Computed values

r2SCAN+rVV10 gives the reaction Si-C + HF → Si-F + H-C of one molecule with one Si-C bond in hydrogenated amorphous silicon carbonitride (SiCN:H) with 39% H (modelled as Si36N22C28H54) (at one 1.87 Å bond picked for a low transition state, with the attacked Si bonded to 4 C, and the leaving C to 1 H and 3 Si at angles of 85°, 104° and 123° to the bond) (remark: barely checked against measurements; the glass is a bond-switching model; probably about 0.2 eV too low, to judge by coupled cluster on molecules) a transition state energy E$_{TS}$ (referenced to the free gas and pristine glass) of 0.51 eV and a ΔE‡ relative to the molecule's lowest minimum beside the bond of 1.12 eV.

LC-ωPBE-D3(BJ)/SMD//B3LYP-D4 with no outer waters gives the reaction of [Pb(NH$_2$OH)(H$_2$O)$_5$]²⁺ with NH$_2$OH in water to give [Pb(NH$_2$OH)$_2$(H$_2$O)$_3$]²⁺ and 2 H$_2$O (ligand, in any protonation state: hydroxylamine) (remark: the same calculation in ωB97M-V/SMD missed its lab check; the method's mean absolute error on like measurements is 8.8 log units) a log10 of the complex formation constant at 25 °C of 4.3.

PBE0-D3(BJ) gives the gas-phase reaction Cu(P(CH3)3)(acac) → Cu(acac) + P(CH3)3 (acac: acetylacetonate) (remark: not checked against measurements) a ΔH_298K of reaction of 177.7 kJ/mol and an entropy of reaction at 298 K and 1 bar of 146 J/(mol K).

HSE06 hybrid DFT gives P on C's site next to a vacancy of C in 4H-SiC in P63mc (in its lowest form at each charge) (remark: not checked against measurements) an E$_f$(strained) − E$_f$(unstrained) for q = +1 at E$_F$ = E$_{VBM}$, hydrostatic ΔV/V$_0$ = -1.5% of 193 meV, an E$_f$(strained) − E$_f$(unstrained) for q = +1 at E$_F$ = E$_{VBM}$, hydrostatic ΔV/V$_0$ = +1.5% of -197 meV, a strain-induced shift in formation energy under -2% in-plane biaxial strain on (001), q = +1, E$_F$ = E$_{VBM}$ of 397 meV, a strain-induced shift in formation energy under +2% in-plane biaxial strain on (001), q = +1, E$_F$ = E$_{VBM}$ of -379 meV, a ΔE$_{form}$ (-1% strain, uniaxial stress ∥ [100], q = +1, E$_F$ at VBM, most stable orientation) of 26 meV and a ΔE$_{form}$ (+1% strain, uniaxial stress ∥ [100], q = +1, E$_F$ at VBM, most stable orientation) of -104 meV.

r2SCAN+rVV10 gives the etch step (*NH)2(*O)Si(OH) + HF(g) → (*NH)(*O)SiF(OH) + *NH2 (HF breaking the Si-N back bond) on amorphous Si2N2O with 1.7 NH2, 3.4 OH and 3.4 NH per nm² (at the Si that starts bonded to O at 1.62, O at 1.66, N at 1.70 and N at 1.73 Å, whose 1.73 Å bond breaks, 1.18 nm² cell) (remark: its edge-sharing tetrahedra may be unusually reactive; one patch of a glass that a learned potential made; one site of one small amorphous model; the surface is metastable, as it has a lower form) a change in outward dipole moment per cell from the initial surface to the adsorbed products of 0.24 e Å.

r2SCAN with semicore states predicts that the 91 O atoms in a-InGaZnO (In:Ga:Zn = 2:1:2) (quenched sample no. 3, free of defects) (remark: such values missed their lab check; a learned potential made the glass) has a mean absolute C_Q(¹⁷O) (all sites) of 3.12 MHz, a mean absolute ¹⁷O quadrupolar coupling constant C_Q over the 28 sites coordinated by 3 metal atoms of 4.47 MHz and a mean absolute ¹⁷O quadrupolar coupling constant C_Q over the 62 sites coordinated by 4 metal atoms of 2.51 MHz.

scalar-relativistic MP2 predicts that a free pair of neutral niobium and rhenium atoms (lowest state found, E(AB) − E(A) − E(B)) (remark: not checked against measurements; less sure, as one determinant describes the pair poorly) has an interaction energy at a separation of 0.9 Å of 364.7 eV and an interaction energy at a separation of 1 Å of 215.3 eV.

LAK on r2SCAN geometries gives an O atom (bonded to 2 Ga and 1 Zn; 3.79 Å from the defect) at interstitial H (charge -1; as a hydroxyl; nearest metals Zn at 2.2 Å, Ga at 2.5 Å, Ga at 2.7 Å, In at 2.8 Å and Ga at 3.0 Å) in a-InGaZnO (In:Ga:Zn = 1:3:2) (remark: such values missed their lab check; a learned potential made the glass; it may ionize in a larger cell; metals trap two of the electrons, and in HSE06 such forms are almost never as stable as charge +1; includes a lasting rearrangement of the glass) a ¹⁷O QCC (C_Q) of 4.52 MHz.

r2SCAN+rVV10 gives an inhibitor layer of benzenethiol (bound by PhSH + OH* → C6H5S* + H2O) on amorphous HfO2 with 6.7 OH per nm² (1.19 nm² cell, 0.8 molecules per nm²) (remark: one patch of a glass that a learned potential made) a HOMO level of the slab relative to vacuum of -5.87 eV and a slab CBM position on the absolute (vacuum) energy scale of -1.88 eV.

PBE0-D3(BJ) predicts that the gas-phase reaction SnMe3(NEtMe) → SnHMe3 + MeN=CHMe has an absolute wavenumber of the transition state's imaginary normal mode of 883 cm^-1, a r‡(C···H), breaking of 1.506 Å, a r‡(Sn···N), breaking of 2.425 Å and a r‡(Sn···H), forming of 1.966 Å.

DD-RSH-CAM predicts that Ge on Al's site in CuAu-ordered GaAlAs2 in P-4m2 (an ordered alloy) (remark: a lower state may be missing; a charge may not be stable; this method missed its lab check) has an ε(0/+) − E$_v$ of 1.82 eV, an E$_c$ − ε(0/+) of 0.21 eV, an ε(−/0) − E$_v$ of 1.98 eV and an E$_c$ − ε(−/0) of 0.05 eV.

r2SCAN meta-GGA predicts that β-Ga2O3 (C2/m) with Cl on 5.56% of the O sites (3.2×10²¹ cm⁻³) (periodic array of neutral dopants, site beside 3 Ga (1 of them tetrahedral), at the undoped r2SCAN lattice) (remark: the same calculation in HSE06 missed its lab check) has a Δm*$_{opt}$/m*$_{opt}$ due to SOC (rigid-band undoped host, same electron count) of 0.0 %.

r2SCAN+rVV10 gives polar orthorhombic (Pca21) ZrO2 with Ga on 6.25% of the cation sites, Sc on 6.25% of the cation sites and compensating vacancies on 3.12% of the O sites (stress-free, one quasi-random Zr28Ga2Sc2O62 cell, uniform polarization reversal with the polar and spacer layers swapping roles) (remark: the polar phase is strongly distorted) a cell volume per cation at the saddle point of 33.77 Å3 and a calculated bandgap (at the transition state) of 3.46 eV.

PBEsol on r2SCAN geometries gives a Mn atom occupying a N lattice site in titanium nitride Ti$_2$N in P4$_2$/mnm, no. 136 (Δμ$_i$ ≤ 0 and vacancy E$_f$ ≥ 0 as the only bounds on the rich limits, no limits from other compounds) (remark: not checked against measurements) a dissolution energy of Mn from bulk Mn (Ti-rich) of 2.38 eV and a dissolution energy of Mn from bulk Mn (N-rich) of 6.80 eV.

harmonic transition-state theory on optB88-vdW//rev-vdW-DF2 predicts that CHCOH(ads) → CCOH(ads) + H(ads) on the Ru(10-11) surface (remark: the same calculation in rev-vdW-DF2 missed its lab check on barriers) has a log10 of the forward rate constant in s⁻¹ at 200 °C of 6.1, a log10 of the forward rate constant in s⁻¹ at 300 °C of 7.4, a log10 of the forward rate constant in s⁻¹ at 400 °C of 8.3, a log10 of the reverse rate constant in s⁻¹ at 300 °C, per site at unit coverages of 6.1 and a log10 of the reactive sticking coefficient at 300 °C of 0.0.

HSE06 on r2SCAN geometries gives an O atom (bonded to 1 In, 1 Ga and 2 Zn; 3.16 Å from the defect) at interstitial H (charge -1; as a hydroxyl; nearest metals Zn at 2.7 Å, In at 2.8 Å, In at 2.8 Å, In at 2.8 Å and Zn at 2.9 Å) in a-InGaZnO (In:Ga:Zn = 5:1:3) (remark: such values missed their lab check; a learned potential made the glass; it may ionize in a larger cell; metals trap two of the electrons, and in HSE06 such forms are almost never as stable as charge +1; includes a lasting rearrangement of the glass) a ¹⁷O QCC (C_Q) of 2.40 MHz.